Computed values

orthorhombic Ti2GaAl4Si (space group Cmmm, No. 65) / GGA-PBEsol / B0: 119 GPa
monoclinic Sr5Au2O7 (space group C2/m, No. 12) / r²SCAN / net magnetic moment μ: 0.00 Bohr magnetons per atom